First-principles data

The reaction C2H3O2* + NH3 → AcOH + NH2* at a full inhibitor layer of acetic acid (bound by AcOH → C2H3O2* + ½ H2; 7.6 per nm²) on bare ruthenium(0001) (1.57 nm² supercell, gas pressure 10 Pa) was studied in transition-state theory on r²SCAN+rVV10 (remark: this method missed its lab check on layers' densities and losses; includes a rearrangement of the surface), where its Arrhenius activation energy of the reaction from the adsorbed state at 250 °C equals 1.35 eV, its base-10 logarithm of the Arrhenius A factor for reaction from the adsorbed precursor state in s⁻¹ at 250 °C equals 13.9 and its log10(k/s⁻¹) from the adsorbed state at 250 °C equals 0.8. Within transition-state theory on optB88-vdW//r²SCAN+rVV10, the reaction O-H* + MoCl5 → O-MoCl4* + HCl at a full inhibitor layer of bis(dimethylamino)dimethylsilane (bound by SiMe2(NMe2)2 + H* → SiC4H12N* + C2H7N; 1.7 per nm²) on a-HfO2 with a surface OH coverage of 6.7 per nm² (1.19 nm² supercell, gas pressure 10 Pa) (remark: not checked against measurements; from a constrained structure, not a true saddle; one patch of a glass that a learned potential made; with estimated vibrations) is found to have an Arrhenius activation energy of the reaction from the adsorbed state at 400 °C of 0.30 eV, a log10(k/s⁻¹) from the adsorbed state at 400 °C of 8.5 and a decadic logarithm of the reaction probability per incident molecule at 400 °C of -2.4.